Simulation summary

clean Ru(0001) surface, N atom (in C6H18N3Ti; bonded to 2 C and Ti) of the adsorbed product of the step Ti(NMe2)4 → Ti(NMe2)3* + NMe2*, surface concentration Γ = 0.99 nm⁻²
functional: RPBE ΔSCF on r²SCAN+rVV10 geometries
remark: its lab check passed, but had no case like this; the product may have lower forms; the hole is probably overscreened in this small cell
N 1s core-electron binding energy (CEBE) from E<sub>F</sub> on a scale anchored to one measured line: 397.79 eV

clean TiN(100), surface N atom (bonded to 5 Ti, and to Si of the adsorbate; level with the adsorbate-free surface's top heavy atom) beside intact adsorbed SiF4, surface concentration Γ = 0.86 nm⁻²
functional: PBEsol ΔSCF on r²SCAN+rVV10 geometries
remark: its lab check passed, but had no case like this
N 1s core-electron binding energy (CEBE) from E<sub>F</sub> on a scale anchored to one measured line: 397.69 eV
N 1s binding energy shift relative to the substrate peak: 0.25 eV

hydroxylated m-HfO<sub>2</sub>(-111) slab with 2.3 singly coordinated and 2.3 bridge-bonded OH groups per nm² of surface, N atom (in C6H16HfN2; bonded to 2 C and Hf) of the adsorbed product of the step O-H* + O-Hf(NEtMe)3* → (O)2Hf(NEtMe)2* + HNEtMe (earlier: Hf(NEtMe)4 binds at O-H and loses NEtMe as HNEtMe), surface concentration Γ = 0.76 nm⁻²
functional: HSE06 ΔSCF on r²SCAN+rVV10 geometries
remark: its lab check passed, but had no case like this; the product may have lower forms
N 1s binding energy (referenced to the vacuum level of the adsorbate-free surface, calibrated to one measured line): 402.68 eV

clean GaN(10-10), surface N atom (bonded to H and 3 Ga; level with the adsorbate-free surface's top heavy atom) beside reacted EtOH (split into C2H5O (on Ga) and H (on N)), surface concentration Γ = 1.01 nm⁻²
functional: HSE06 ΔSCF on r²SCAN+rVV10 geometries
remark: its lab check passed, but had no case like this; other products may be lower
N 1s binding energy (referenced to the vacuum level of the adsorbate-free surface, calibrated to one measured line): 402.58 eV
N 1s binding energy shift relative to the substrate peak: 0.79 eV

a-Si<sub>3</sub>N<sub>4</sub> with 4.3 NH<sub>2</sub> sites and 4.3 NH sites per nm² of surface, surface N atom (bonded to 2 H and Si, and to In of the adsorbate; donating an H bond to N; 0.1 Å above the adsorbate-free surface's top heavy atom) beside reacted InMe3 (split into C2H6In (on N) and CH3 (on Si)), surface concentration Γ = 0.86 nm⁻²
functional: HSE06 ΔSCF on r²SCAN+rVV10 geometries
remark: its lab check passed, but had no case like this; one small patch, and a learned potential made the glass; the surface is metastable, as it has a lower form; other products may be lower
N 1s binding energy (referenced to the vacuum level of the adsorbate-free surface, calibrated to one measured line): 403.70 eV
N 1s binding energy shift relative to the substrate peak: 2.62 eV

amorphous InGaZnO4 with 6.9 OH per nm², N atom (bonded to 2 C and Si, and to Zn of the surface) of intact adsorbed SiMe2(NMe2)2, coverage 0.86 per nm²
functional: r²SCAN ΔSCF on r²SCAN+rVV10 geometries
remark: its lab check passed, but had no case like this; one small patch, and a learned potential made the glass; the surface is metastable, as it has a lower form; a bond of the surface opens
N 1s binding energy (referenced to the vacuum level of the adsorbate-free surface, calibrated to one measured line): 404.03 eV

bilayer of a-HfO<sub>2</sub> on top of a-InGaZn<sub>4</sub>O<sub>7</sub>, added N atom (bonded to 1 N at 1.51 Å, 1 Ga at 1.86 Å, 1 Zn at 1.99 Å and 1 Hf at 2.09 Å; 0.5 Å into the amorphous InGaZn4O7 from the interface) at an O vacancy with 2 N in place of 2 O beside it (charge +2; 0.8 Å into the amorphous InGaZn4O7 from the interface) in a stack
functional: PBEsol ΔSCF on HSE06 geometries
remark: atoms' shifts narrowly missed their lab check; one small model of the interface; includes a wider rearrangement of the stack; atoms move off their sites
N 1s core-electron binding energy (CEBE) relative to E<sub>v</sub> of amorphous InGaZn<sub>4</sub>O<sub>7</sub>, after one-point calibration to experiment: 396.63 eV

bare CoSi2(111), ending in a Si-Co-Si trilayer, N atom (bonded to N, and to Si and Co of the surface) of intact adsorbed N2O, coverage 0.91 per nm²
functional: RPBE ΔSCF on r²SCAN+rVV10 geometries
remark: its lab check passed, but had no case like this; at best metastable, as a reacted form is lower
N 1s core-electron binding energy (CEBE) from E<sub>F</sub> on a scale anchored to one measured line: 398.51 eV

dried a-SiO<sub>2</sub> slab with a free OH coverage of 1.4 nm⁻² and strained Si exposed at the surface, N atom (bonded to 2 C and Si, and to Si of the surface) of intact adsorbed SiH3(NiPr2), surface concentration Γ = 0.69 nm⁻²
functional: PBEsol ΔSCF on r²SCAN+rVV10 geometries
remark: its lab check passed, but had no case like this; one small patch, and a learned potential made the glass; the surface is metastable, as it has a lower form; at best metastable, as a reacted form is lower
N 1s binding energy (referenced to the vacuum level of the adsorbate-free surface, calibrated to one measured line): 405.78 eV

Ir(111) surface with a 1/4 ML (2×2) oxygen overlayer in fcc hollow sites, N atom (bonded to 2 C and Zr; N-C 1.45 Å, N-Zr 2.11 Å) of intact adsorbed ZrCp(NMe2)3, surface concentration Γ = 0.98 nm⁻²
functional: PBEsol ΔSCF on r²SCAN+rVV10 geometries
remark: its lab check passed, but had no case like this; the hole is probably overscreened in this small cell; a charge-transfer final state, so the main line may lie higher
N 1s core-electron binding energy (CEBE) from E<sub>F</sub> on a scale anchored to one measured line: 397.47 eV

clean Mo(110) surface, N atom (bonded to C and N, and to 2 Mo of the surface) of intact adsorbed benzotriazole, surface concentration Γ = 0.89 nm⁻²
functional: PBEsol ΔSCF on r²SCAN+rVV10 geometries
remark: its lab check passed, but had no case like this
N 1s core-electron binding energy (CEBE) from E<sub>F</sub> on a scale anchored to one measured line: 399.62 eV

AlN(10-10) with one NH<sub>2</sub> adsorbed at each top-layer Al site and one H at each top-layer N site, surface N atom (bonded to 2 H and Al, and to Hf of the adsorbate; donating 2 H bonds to N; level with the adsorbate-free surface's top heavy atom) beside the adsorbed product of the step N-H* + N-Hf(NH2)3* → (N)2Hf(NH2)2* + NH3 (earlier: HfCl4 binds at N-H and loses Cl as HCl, then NH3 replaces the grafted group's Cl with NH2, releasing HCl (three times)), surface concentration Γ = 1.08 nm⁻²
functional: r²SCAN ΔSCF on r²SCAN+rVV10 geometries
remark: its lab check passed, but had no case like this; the product may have lower forms
N 1s binding energy (referenced to the vacuum level of the adsorbate-free surface, calibrated to one measured line): 402.36 eV
N 1s binding energy shift relative to the substrate peak: 1.49 eV
initial-state contribution to the N 1s core-level shift relative to the substrate peak: 0.61 eV
final-state term of ΔE<sub>B</sub>(N 1s) relative to the substrate peak: 0.88 eV